r2SCAN+rVV10//rev-vdW-DF2 gives the reaction Ir(MeCp)(cod)* → Ir(cyclo[C(CH2)CHCHCHCH])(cod)* + H* on Ir(211) precovered with 7.7 CO per nm² (1.82 nm² cell, cod: 1,5-cyclooctadiene) (remark: the same calculation in rev-vdW-DF2 missed its lab check on clean surfaces' barriers; any barrier to entering the layer is left out) an energy of the transition state relative to the gas-phase reactant of -1.29 eV.

r2SCAN ΔSCF predicts that the V_O-Zr_La complex in A-La2O3 (charge +1, on the O site with 6 La at 2.73 Å, atom: Zr with 5 O at 2.05 to 2.23 Å, part of the defect) (remark: such values missed their lab check, which had only other elements) has an initial-state part of the Zr 3d shift (relative to Zr on La's site at charge +1) of -0.25 eV.

rev-vdW-DF2 gives Sb_6 on clean Ge(100)-p(2×2) with buckled dimers (unreacted adsorbed state) (remark: the same calculation in r2SCAN+rVV10 missed its lab check; may include a change of the surface itself) an energy of the heaped or upright form less the flat-lying form of 0.30 eV.

DD-PBE0 on HSE06 geometries gives Co_Ga in indium gallium zinc oxide InGaZnO4 in P2/m, no. 10 (Ga and Zn ordered in rows, charge -1, spin 3/2, about Cs symmetry, nucleus: Ga with 5 O at 1.85 to 2.20 Å, 3.31 Å from the atom with the most spin, mean of 2 alike) (remark: the sign means little, as η is near 1) a quadrupole coupling eQVzz/h of ⁶⁹Ga of -16.1 MHz.

HISS gives the Ge_Si-Ge_Si complex in beta-Si3N4 in P6_3/m, no. 176 (total spin moment of 0 μB in the 0 charge state and 1 μB in the -1 charge state) (remark: one charge is never the lowest (negative U); the pair isn't bound at some charges; the carrier changes its orbital on the way; from an extrapolated curve; such barriers missed their lab check, and real ones can be far lower) a classical capture barrier from the configuration-coordinate curves (electron capture at charge 0) of 0.25 eV and a Marcus capture barrier (electron capture at charge 0) of 0.26 eV.

transition-state theory on PBEsol gives the In monomer at an A step (square microfacet) on Rh(111) (remark: the same calculation in r2SCAN+rVV10 missed its lab check on barriers; only a scale, as the barrier is under 3 kT) a rate per path of hopping on the terrace (100 °C) of 9.5e+10 s⁻¹, a rate per path of hopping on the terrace (250 °C) of 2e+11 s⁻¹ and a rate per path of hopping on the terrace (400 °C) of 3e+11 s⁻¹.

r2SCAN meta-GGA predicts that a vacancy of Ga next to interstitial H in zinc-blende GaAs in F-43m (net spin 1 μB at charge -1 and 0 μB at charge -2) (remark: such energies were too low in their lab check) has a vertical emission energy if radiative (electron capture at charge -1) of 0.52 eV, a vertical photoionization energy (electron release from charge -2) of 0.69 eV, a vertical emission energy if radiative (hole capture at charge -2) of 0.26 eV and a vertical photoionization energy (hole release from charge -1) of 0.44 eV.

r2SCAN on HSE06 geometries gives the Cu_i-S_O complex in monoclinic HfO2 (charge 0, spin 1/2, on the O site with 3 Hf at a mean 2.08 Å, about C1 symmetry, nucleus: S with 1 Cu at 2.20 Å and 3 Hf at 2.42 to 2.54 Å, part of the defect, 2.2 Å from the atom with the most spin) (remark: this charge is never the stable one; the isotropic part lacks core polarization) an isotropic ³³S hyperfine coupling a of 2.84 MHz and an axial ³³S hyperfine coupling b (A∥ = a + 2b) of 0.90 MHz.

LDA on PBEsol geometries predicts that random vacancies on the Ni sublattice of Ni-Al compound Ni3Al in Pm-3m, no. 221 (8% of Ni sites or 5.8 defects per 100 total sites, initial magnetic moments parallel) (remark: any ferromagnetism of this host is weak, and may not be real) has a mean size of an atom's magnetic moment of 0.04 μB and a largest size of an atom's magnetic moment of 0.10 μB.

HSE06 hybrid DFT gives the Si_Ga-Li_Ga complex in wurtzite GaN (spin-1/2 center with charge 0, near-Cs symmetry) a net spin on all the Ga atoms of -0.02 electrons, a net spin on all the Li atoms of 0.02 electrons, a net spin on all the N atoms of 1.00 electrons and a net spin on all the Si atoms of 0.00 electrons.

HSE06 on r2SCAN+rVV10 geometries predicts that antipolar orthorhombic (Pbca) Hf0.5Zr0.5O2 with Y on 6.25% of the cation sites and Ta on 6.25% of the cation sites (clamped to the polar phase's (001) plane at 0% biaxial strain, in its own lowest orientation, one quasi-random Hf14Zr14Y2Ta2O64 cell) (remark: not checked against measurements) has a calculated band gap (counting any defect levels) of 5.34 eV.

RPBE on rescaled r2SCAN geometries predicts that the substitutional Cu-S pair (both on Mo sites) in Mo in Im-3m, no. 229 (108 sites, pair separation 2.96 Å, site-to-site distance 2.73 Å, zero shared host neighbours) (remark: the same calculation in r2SCAN missed its lab check on indium's pairs in Cu and Ag) has a binding energy (positive if they attract) of 0.098 eV.

HSE06//r2SCAN+rVV10 gives the removal of one surface atom as SiF2(g) on F-adsorbed Si(111) (θ = 2.6 F/nm², clean starting surface: 2×2 with adatoms and rest atoms) (1.53 nm² surface cell) (remark: not checked against measurements; a rebuilt layer, which a real surface needn't reach; an upper bound) a removal energy (at the easiest site found, with any ligands taken from the surface) of 3.81 eV.

HSE06 hybrid DFT gives P_In near the Al2O3/In-terminated InP(001) interface (depth 0.9 Å into InP from interface 1 (top cation-terminated InP(001)/Al2O3 interface), bonded to 2 O and 2 P) (remark: one site in one model; a charge may be bound only by the small cell) a net spin moment (charge state +1) of 1 μB, a length of the P atom's shortest bond, to O (charge state +1) of 1.511 Å, an intrinsic atomic orbital (IAO) charge of the P atom (charge state +1) of 1.47 e and a largest Hirshfeld spin of one atom, on In (charge state +1) of 0.38 μB.

HSE06 hybrid DFT predicts that Si_C near the 4H-SiC(11-20)/SiO2 interface (4H-SiC side of interface 1, depth 0.5 Å, site with 4 Si neighbors) (remark: one site in one model; a metastable level; includes a wider rearrangement of the stack; involves a charge that breaks a bond of the interface's own; this method missed its lab check) has a transition level above valence band of 4H-SiC (-1/-2) of 2.83 eV, a transition level below conduction band of 4H-SiC (-1/-2) of 0.30 eV, a transition level above valence band of amorphous SiO2 (-1/-2) of 5.24 eV and a transition level below conduction band of amorphous SiO2 (-1/-2) of 2.23 eV.

r2SCAN molecular dynamics gives the recoil ejection of AlF from the surface of α-Al2O3(0001), initially bare, with O replaced by 2 F at 0.7 per nm² (AlF pushed outward along the surface normal as a whole, 2 Al-O and 1 Al-F bonds to the substrate, Al 1.63 Å under the highest atom, 1.37 nm² surface cell, 0 K) (remark: not checked against measurements; the threshold for a recoil of one of its atoms alone could be quite different) a threshold recoil energy of 14.9 eV and a ratio of the threshold recoil energy to the frozen-atom removal energy of 1.39.

rev-vdW-DF2 predicts that the band of the bend of OH bonded to Si (mixed with the Si-O stretch of OH bonded to Si; motion of the slab's own bonds; the 2nd highest in wavenumber of 3 such; one mode per cell) at the reacting site before the step B-O-H* + HfCl4 → B-O-HfCl3* + HCl (earlier: BCl3 binds at O-H and loses Cl as HCl, then H2O replaces the grafted group's Cl with OH, releasing HCl (twice)) on (101)-oriented alpha-cristobalite SiO2 with 4.9 Q3 Si-OH surface sites per nm² (cell area 1.6 nm²) (remark: such values missed their lab check in r2SCAN+rVV10) has a harmonic wavenumber of 932 cm-1.

r2SCAN+rVV10 predicts that a single Nb adatom on TiN(111), with a full layer of O in the places of the next N (remark: an idealized termination) has a distance to the nearest O atom (at the easiest hop's saddle) of 1.99 Å, a height above the clean surface's outermost atom (at the easiest hop's saddle) of 1.35 Å, a Bader charge (at the easiest hop's saddle) of 1.45 e and a magnitude of its Hirshfeld spin moment (at the easiest hop's saddle) of 2.30 μB.

r2SCAN meta-GGA predicts that Au_Zn in cubic ZnS (most stable geometry for each charge state) (remark: the spin is unsure; not checked against measurements) has a lowest principal value of the elastic dipole (positive if it expands the crystal) (charge +1, Fermi level at the valence band top) of 1.4 eV, a middle principal value of the elastic dipole (positive if it expands the crystal) (charge +1, Fermi level at the valence band top) of 2.0 eV and a highest principal value of the elastic dipole (positive if it expands the crystal) (charge +1, Fermi level at the valence band top) of 7.0 eV.

rev-vdW-DF2 gives an ordered monolayer of the silanetriol C8H20O3Si (O-H* + R-Si(OH)3 → O-Si(OH)2R* + H2O, R = octyl) on hydroxylated wurtzite ZnO(0001), with 5.6 bridging OH per nm² (3.7 molecules per square nanometre, with 2 in the computational cell) (remark: this kind of calculation missed its lab check; the polar slab has an unscreened field; such tilts were far too large; the silanes aren't cross-linked; protons moved, so the layer isn't quite the equation's product; includes a rearrangement of the surface) a mean tilt of the tails from the surface normal of 45 degrees.

r2SCAN meta-GGA gives a Zn atom (bonded to 4 O; 3.28 Å from the defect) at an O vacancy holding two H (charge +2; as one H on metal and a hydroxyl; the missing O was bonded to 2 In and 2 Zn; nearest metals Zn at 1.9 Å, Zn at 1.9 Å, In at 2.6 Å, In at 2.9 Å and Zn at 3.3 Å) in amorphous oxide of In and Zn in the atomic ratio 1:5 (remark: not checked against measurements; a learned potential made the glass; without the cell's charged background, about 0.2 eV higher per unit of positive charge; with the core hole its sign may differ) an initial-state Zn 1s binding-energy shift (relative to its element's mean in the defect-free film) of -0.14 eV and an initial-state Zn 1s binding-energy shift (relative to the same atom without the defect) of -0.11 eV.

ωB97M-V/SMD//B3LYP-D4 predicts that the aqueous-phase reaction of HF2⁻ with SiF3-SiH2F (Si cluster model) that breaks the Si-Si bond (1 M etchant, 3 more waters treated explicitly, associative channel) (remark: this method missed its lab check) has a Gibbs energy of the reactant complex relative to the separated reactants (25 °C) of 24.5 kJ/mol, a Gibbs energy of the first transition state relative to the separated reactants (Si-O forms and H transfer, 25 °C) of 27.7 kJ/mol, a Gibbs energy of the first intermediate relative to the separated reactants (adduct, 25 °C) of -8.9 kJ/mol, a Gibbs energy of the second transition state relative to the separated reactants (Si-F forms, Si-O breaks and 3 H transfers, 25 °C) of 16.3 kJ/mol, a Gibbs energy of the second intermediate relative to the separated reactants (adduct, 25 °C) of -29.6 kJ/mol and a Gibbs energy of the third transition state relative to the separated reactants (Si-F forms and H transfer, 25 °C) of -12.7 kJ/mol.

PBEsol on rescaled r2SCAN geometries predicts that an additional S atom in a-TiN (in one cell, at the highest saddle of the easiest endless path, with nearby atoms N 1.66, Ti 2.29, Ti 2.35, Ti 2.47, Ti 2.82 Å away, without zero-point energy) (remark: not checked against measurements; a site's energy may be too low, if the glass itself settled; a most stable site has a host atom moved to another place, and a lower one may have been missed; one hop may have a higher saddle; for H in metallic glasses such barriers are mostly above the measured ones; a learned potential made the glass) has an activation energy of diffusion of 5.00 eV.

transition-state theory on RPBE with PBEsol's prefactor predicts that a Zn monomer at a close-packed step on Nb(110) (remark: the same calculation in r2SCAN+rVV10 missed its lab check on barriers; the slab's magnetism may be an artefact) has a rate per path of descending the step by a hop (25 °C) of 1.8e+07 s⁻¹, a rate per path of descending the step by a hop (100 °C) of 1.8e+08 s⁻¹, a rate per path of descending the step by a hop (250 °C) of 2.4e+09 s⁻¹ and a rate per path of descending the step by a hop (400 °C) of 1e+10 s⁻¹.